## AgInS4Zn2 (space group I-42m, #121)
r²SCAN results
magnetic moment: 0.00 Bohr magnetons per atom

## tellurium monoxide (TeO) (space group P212121, #19)
r2SCAN+rVV10 results
formation energy per atom: -0.61 eV/atom